First-principles data

r2SCAN+rVV10 gives isolated Pt atom on free-standing monolayer 1H-MoS2 stretched biaxially by 4%, with two closest-spaced S vacancies on opposite faces (transition state for permeation through the layer) (remark: the spin state depends on the k-mesh) a site-projected moment of Pt (Hirshfeld scheme) of 0.19 μ_B and a total magnetization of 0.0 μ_B.